First-principles data

Formula; Space group; System; Method; Remark; Result
substitutional F on the Te site in freestanding 2H-MoTe2 monolayer; -; -; r2SCAN+rVV10; such values missed their lab check; "(-1/-2) double acceptor level above the valence band 1.73 eV; (-1/-2) double acceptor level below the conduction band -0.56 eV; (-1/-2) transition level referenced to vacuum -3.34 eV"
an extra La atom in amorphous Y2Si2O7; -; charge +1, Fermi level at mid-gap, mean over cells' lowest sites; PBEsol on r2SCAN geometries; "not checked against measurements; a learned potential made the glass"; "solution energy relative to bulk La -2.55 eV; dissolution energy with respect to a free La atom -7.29 eV"
AlOs; Pm-3m; Ti-for-Al substitution; PBEsol on r2SCAN geometries; not checked against measurements; defect formation energy of dissolved Ti, chemical potentials fixed by bulk Ti and bulk Al -0.90 eV
aluminum nitride; -; Tc-for-Al substitution, M_tot = 0 μ_B at q = 0, M_tot = 1 μ_B at q = -1, metastable state at q = -1; HISS; such values missed their lab check; "vertical photoluminescence energy for electron capture at charge 0 1.07 eV; vertical optical ionization energy, electron to the conduction band, initial charge state -1 2.76 eV; vertical emission energy for radiative capture of a hole by the defect in charge state -1 3.86 eV; vertical absorption energy for exciting a valence band electron to the defect at charge 0 5.55 eV"